Calculated properties

amorphous In-Zn mixed oxide with a molar In-to-Zn ratio of 1:2, O atom (bonded to 2 In and 2 Zn; 3.52 Å from the defect) at an O vacancy (charge +2; the missing O was bonded to 4 Zn; nearest metals Zn at 2.0 Å, Zn at 2.4 Å, Zn at 2.8 Å, Zn at 2.8 Å and Zn at 3.1 Å) by r2SCAN (remark: not checked against measurements; a learned potential made the glass; includes a lasting rearrangement of the glass; without the cell's charged background, about 0.2 eV higher per unit of positive charge; with the core hole its sign may differ) => initial-state chemical shift of the O 1s binding energy from its mean in the defect-free film 0.32 eV, initial-state contribution to the O 1s binding energy shift, referenced to the same atom with no defect present 0.32 eV
amorphous In-Ga mixed oxide with a molar In-to-Ga ratio of 1:5, O atom (bonded to 1 In and 2 Ga; 2.94 Å from the defect) at an O vacancy (charge +2; the missing O was bonded to 3 Ga; nearest metals Ga at 1.4 Å, Ga at 2.2 Å, Ga at 2.4 Å, Ga at 3.4 Å and Ga at 3.5 Å) by r2SCAN (remark: not checked against measurements; a learned potential made the glass; the structure isn't a minimum in HSE06; includes a lasting rearrangement of the glass; without the cell's charged background, about 0.2 eV higher per unit of positive charge; with the core hole its sign may differ) => initial-state chemical shift of the O 1s binding energy from its mean in the defect-free film -0.41 eV, initial-state contribution to the O 1s binding energy shift, referenced to the same atom with no defect present -0.04 eV